{"compound": "Pd6PtGa", "space_group": "P4/mmm, #123", "method": "r2SCAN meta-GGA", "imaginary dielectric function ε2 (interband only) at 0.5 eV": 106, "imaginary dielectric function ε2 (interband only) at 0.75 eV": 67, "imaginary dielectric function ε2 (interband only) at 1 eV": 57, "imaginary dielectric function ε2 (interband only) at 1.25 eV": 38, "imaginary dielectric function ε2 (interband only) at 1.5 eV": 31, "imaginary dielectric function ε2 (interband only) at 2 eV": 18}
{"compound": "SrPt2GaSn", "space_group": "P21/m, #11", "method": "r2SCAN meta-GGA", "imaginary dielectric function ε2 (interband only) at 3 eV": 7.9, "imaginary dielectric function ε2 (interband only) at 5 eV": 5.6}
{"compound": "Ba2CaAg3Sb4", "space_group": "P-4m2, #115", "method": "r2SCAN+rVV10", "imaginary dielectric function ε2 (interband only) at 3 eV": 14, "imaginary dielectric function ε2 (interband only) at 5 eV": 6.1}
{"compound": "La2RhZnIn", "space_group": "P21/m, #11", "method": "r2SCAN meta-GGA", "imaginary dielectric function ε2 (interband only) at 0.5 eV": 64, "imaginary dielectric function ε2 (interband only) at 0.75 eV": 51, "imaginary dielectric function ε2 (interband only) at 1 eV": 38, "imaginary dielectric function ε2 (interband only) at 1.25 eV": 31, "imaginary dielectric function ε2 (interband only) at 1.5 eV": 23, "imaginary dielectric function ε2 (interband only) at 2 eV": 19}
{"compound": "CaAg2Zn", "space_group": "Pnma", "method": "r2SCAN meta-GGA", "imaginary dielectric function ε2 (interband only) at 3 eV": 5.0, "imaginary dielectric function ε2 (interband only) at 5 eV": 3.9}
{"compound": "La3Pd2In9", "space_group": "Immm", "method": "r2SCAN meta-GGA", "imaginary dielectric function ε2 (interband only) at 3 eV": 14, "imaginary dielectric function ε2 (interband only) at 5 eV": 7.5}
{"compound": "Sc6Ir5Ag", "space_group": "Immm, #71", "method": "r2SCAN meta-GGA", "imaginary dielectric function ε2 (interband only) at 0.5 eV": 87, "imaginary dielectric function ε2 (interband only) at 0.75 eV": 85, "imaginary dielectric function ε2 (interband only) at 1 eV": 52, "imaginary dielectric function ε2 (interband only) at 1.25 eV": 37, "imaginary dielectric function ε2 (interband only) at 1.5 eV": 21, "imaginary dielectric function ε2 (interband only) at 2 eV": 12}
{"compound": "MoZn2Al", "space_group": "P4/mmm, #123", "method": "r2SCAN meta-GGA", "imaginary dielectric function ε2 (interband only) at 3 eV": 13, "imaginary dielectric function ε2 (interband only) at 5 eV": 13}
{"compound": "EuNi2P2", "space_group": "I4/mmm, #139", "method": "r2SCAN meta-GGA", "imaginary dielectric function ε2 (interband only) at 0.5 eV": 55, "imaginary dielectric function ε2 (interband only) at 0.75 eV": 42, "imaginary dielectric function ε2 (interband only) at 1 eV": 26, "imaginary dielectric function ε2 (interband only) at 1.25 eV": 19, "imaginary dielectric function ε2 (interband only) at 1.5 eV": 16, "imaginary dielectric function ε2 (interband only) at 2 eV": 13}
{"compound": "Ti5Rh3", "space_group": "Im-3m, #229", "method": "r2SCAN meta-GGA", "imaginary dielectric function ε2 (interband only) at 0.5 eV": 93, "imaginary dielectric function ε2 (interband only) at 0.75 eV": 65, "imaginary dielectric function ε2 (interband only) at 1 eV": 60, "imaginary dielectric function ε2 (interband only) at 1.25 eV": 47, "imaginary dielectric function ε2 (interband only) at 1.5 eV": 37, "imaginary dielectric function ε2 (interband only) at 2 eV": 22}
{"compound": "V3AuC", "space_group": "Pm-3m, #221", "method": "r2SCAN meta-GGA", "imaginary dielectric function ε2 (interband only) at 0.5 eV": 47, "imaginary dielectric function ε2 (interband only) at 0.75 eV": 49, "imaginary dielectric function ε2 (interband only) at 1 eV": 33, "imaginary dielectric function ε2 (interband only) at 1.25 eV": 33, "imaginary dielectric function ε2 (interband only) at 1.5 eV": 29, "imaginary dielectric function ε2 (interband only) at 2 eV": 27}
{"compound": "D03 Ta3W", "method": "r2SCAN meta-GGA", "imaginary dielectric function ε2 (interband only) at 3 eV": 16, "imaginary dielectric function ε2 (interband only) at 5 eV": 15}